Computed values

| Crystal | Symmetry | Theory | Remark | Static k value |
|---|---|---|---|---|
| Na2AgTlCl6 | R3 | GGA-PBEsol | doubtful | 10.2 |